compound & symmetry & method & density of states within about 0.2 eV of the Fermi energy [states/eV per atom] \\
\hline
YRuSn3 & I4mm & mBEEF & 0.364 \\